Calculations on Hg substituting for Sb in CrSbSe3 (Pnma) (1 in 8) with DFT (r2SCAN) yield a lattice constant a of 9.266 angstrom, a unit-cell parameter b of 3.820 angstrom, a c-axis lattice parameter of 13.68 angstrom, an average distance from the dopant site to its 6 nearest neighbors of 2.993 angstrom and a relative change in volume per atom of -0.145 %. Calculations on Co substituting for Pt (next to 4 Cu and 8 Pt) in Pt6CuSb (P4/mmm) (1 in 24) with DFT (PBEsol) yield a DOS within ~0.4 eV of E_F of 0.742 states/eV per atom, a spin polarization near E_F of -10.06 % and a largest local magnetic moment (spin contribution) of 1.994 μ_B. Calculations on Cl on the S site in MoSTe (Pnma, #62) (sublattice concentration 1/8) with DFT (LDA) yield a calculated largest E_g near the Fermi energy of 0.541 eV and a calculated highest occupied to lowest unoccupied eigenvalue gap of 0.000 eV. Calculations on a neutral Ti vacancy in W₇Ti (P4/mmm, #123) (32-atom supercell, Ti-rich conditions) with hybrid DFT (HSE06) (remark: doubtful: it includes the strain energy of another functional's geometry) yield a defect formation energy of 5.09 eV. With DFT (LDA), we obtain for CuCa₂Ge₂ (C2/m, #12) a DOS within ~0.2 eV of E_F of 0.335 states/eV per atom. Calculations on Se substituting for F in RbH2OF (Pnma) (1 in 8) with DFT (PBEsol) yield a net magnetic moment of the simulation cell (spin only) of 1 μ_B and a largest local magnetic moment (spin contribution) of 0.425 μ_B. Calculations on Li on the Ni site (site 1 of 2) in T′-Ni₃La₄O₈ (sublattice concentration 1/6) with vdW-DF yield a DOS within ~0.4 eV of E_F of 0.176 states/eV per atom, a spin polarization near E_F of -25.68 %, a net magnetic moment of the simulation cell (spin only) of 1.702 μ_B and a largest local magnetic moment (spin contribution) of 0.410 μ_B. With r2SCAN+SOC, we obtain for ordered In₀.₇₅Al₀.₂₅As₀.₂₅Sb₀.₇₅ (P3m1, #156) a DOS within ~0.4 eV of E_F of 0.042 states/eV per atom. Calculations on a neutral Ir-on-Pt antisite in V2Ir3Pt3 (P-6m2) (24-atom cell) with DFT (r2SCAN) yield a DOS within ~0.4 eV of E_F of 0.786 states/eV per atom. Calculations on V substituting for Ti in SrTiSn3 (P63/mmc) (1 in 6) with DFT (r2SCAN) yield a lattice constant a of 6.941 angstrom, a c-axis lattice parameter of 6.293 angstrom, an average distance from the dopant site to its 8 nearest neighbors of 2.834 angstrom and a relative change in volume per atom of -0.952 %. With DFT (r2SCAN), we obtain for Rh₃W (P6₃/mmc, #194) a DOS within ~0.2 eV of E_F of 0.727 states/eV per atom. With HISS, we obtain for a (110)-oriented BiZrHf surface (I4mm, #107) (10.6 Å thick layer) an electron work function of 3.83 eV.